Calculated properties

r²SCAN, from the optical spectrum predicts that Co₃Sc₂Si₅ (space group Ibam) has a plasma energy of the free electrons of 2.55 eV.

r²SCAN, from the optical spectrum gives Zr₂CN (space group R3̄m) a plasma energy of the free electrons of 6.21 eV.

r²SCAN, from the optical spectrum gives RuTaP (space group Pnma) a plasma energy of the free electrons of 2.07 eV.

r²SCAN, from the optical spectrum gives Ti₄HfN₄ (space group I4/m) a plasma energy of the free electrons of 4.16 eV.

PBEsol, from the optical spectrum gives fluorite-type CoSi₂ (space group Fm3̄m) (wavelength: 633, thickness: 10) a plasma energy of the free electrons of 6.46 eV. Experiment gives CoSi2 (Fm-3m) a plasma energy of 5.8 eV (optical).

r²SCAN, from the optical spectrum gives Ni₂Y₆Li (space group Immm) a plasma energy of the free electrons of 1.63 eV.

r²SCAN, from the optical spectrum gives NiMoTi₃ (space group R3m) a plasma energy of the free electrons of 2.71 eV.

r²SCAN, from the optical spectrum predicts that Y2AuSi3 (space group Fddd) has a plasma energy of the free electrons of 3.00 eV.

r²SCAN+rVV10, from the optical spectrum predicts that Ti₃InSe₆ (space group P3̄m1) has a plasma energy of the free electrons of 2.51 eV.

r²SCAN, from the optical spectrum gives La2Al3Sn (space group Pmm2) a plasma energy of the free electrons of 3.35 eV.

r²SCAN, from the optical spectrum predicts that AlHf₃C₂ MAX phase has a plasma energy of the free electrons of 3.71 eV.

r²SCAN, from the optical spectrum gives Sn₂Zn₂Sr (space group P2₁/m) a plasma energy of the free electrons of 4.46 eV.

r²SCAN, from the optical spectrum predicts that Mn5B3 (space group I4/mcm) has a plasma energy of the free electrons of 2.90 eV.

r²SCAN+rVV10, from the optical spectrum predicts that BiSm₆O₁₂ (space group R3̄) has a plasma energy of the free electrons of 0.75 eV.

r²SCAN, from the optical spectrum gives Ni₆MnGe (space group Fm3̄m) a plasma energy of the free electrons of 4.02 eV.

PBEsol, from the optical spectrum predicts that La2Te (space group R-3m) (wavelength: 633, thickness: 10) has a plasma energy of the free electrons of 2.28 eV.

r²SCAN, from the optical spectrum predicts that Pd5Se8 (space group F-43m) has a plasma energy of the free electrons of 1.48 eV.

r²SCAN, from the optical spectrum predicts that CuPd₂Cr (space group P4/mmm) has a plasma energy of the free electrons of 4.98 eV.

r²SCAN, from the optical spectrum gives Rh₆HoGe₄ (space group P6̄m2) a plasma energy of the free electrons of 3.15 eV.

r²SCAN+rVV10, from the optical spectrum predicts that Pd5SnSe2 (space group I4/mmm) has a plasma energy of the free electrons of 3.07 eV.

r²SCAN+rVV10, from the optical spectrum gives PaP₂ (space group P4/nmm) a plasma energy of the free electrons of 4.21 eV.

r²SCAN, from the optical spectrum predicts that Sc3Ge4 (space group Cmcm) has a plasma energy of the free electrons of 3.19 eV.

r²SCAN, from the optical spectrum gives Fe3Al (space group Fm-3m) a plasma energy of the free electrons of 6.48 eV.

r²SCAN+rVV10, from the optical spectrum predicts that Hg4In5Te (space group R-3m) has a plasma energy of the free electrons of 6.46 eV.

r²SCAN, from the optical spectrum gives La4B2N5 (space group C2/m) a plasma energy of the free electrons of 1.98 eV.

r²SCAN+rVV10, from the optical spectrum gives SnMg₂Sc (space group P4/mmm) a plasma energy of the free electrons of 4.63 eV.

r²SCAN, from the optical spectrum predicts that Zn₂La₄O (space group I4/mmm) has a plasma energy of the free electrons of 2.41 eV.

r²SCAN, from the optical spectrum predicts that BiScCa (space group I4/mmm) has a plasma energy of the free electrons of 2.25 eV.

r²SCAN, from the optical spectrum predicts that Cr5B3 (space group I4/mcm) has a plasma energy of the free electrons of 4.58 eV.

r²SCAN+rVV10, from the optical spectrum predicts that NiHfY (space group Cmcm) (wavelength: 633, thickness: 10) has a plasma energy of the free electrons of 3.03 eV.

r²SCAN, from the optical spectrum gives CoSc₄Ge₈ (space group Pmm2) a plasma energy of the free electrons of 3.78 eV.

r²SCAN, from the optical spectrum predicts that In₃AgZr₄ (space group I4/mmm) has a plasma energy of the free electrons of 3.96 eV.